Simulation summary

| Crystal | Space group | Theory | Energy of mixing ΔE_mix (reference states: Na2SnZrSe4 and Na2SnZrS4, both in space group P2/m) [meV/atom] |
|---|---|---|---|
| monoclinic Na2SnZrSeS3 | No. 6 | AM05 | 5.541 |
| monoclinic Na2SnZrSe2S2 | No. 10 | hybrid DFT (HSE06) | 12.60 |